First-principles data

- polar o-phase (Pca21) Hf₀.₅Zr₀.₅O₂ (001) film with 6 layers of metal ions and vacuum on both sides, polar axis c, Hf and Zr in alternate planes, at -1.5% biaxial strain, bare, faces named by its polarization as cut: r2SCAN+rVV10 (remark: not checked against measurements) energy of the equally strained crystal that it was cut from relative to the bulk monoclinic (P21/c) phase without strain 63.1 meV per cation
- a free-standing (111) film of 5 cation layers cut from polar orthorhombic (Pca21) HfO2, polar axis c, at +1.5% biaxial strain, bare: r2SCAN+rVV10 (remark: not checked against measurements) energy of the equally strained crystal that it was cut from relative to the bulk monoclinic (P21/c) phase without strain 63.2 meV per cation, vacuum level at the polarization's positive face minus that at its negative face -1.82 eV
- polar o-phase (Pca21) ZrO₂ (101) film with 8 layers of metal ions and vacuum on both sides, ε_biaxial = +1.5%, bare slab, polar axis ∥ [001]: LDA on r2SCAN+rVV10 geometries (remark: not checked against measurements) energy of the equally strained crystal that it was cut from relative to the bulk monoclinic (P21/c) phase without strain 77.5 meV per cation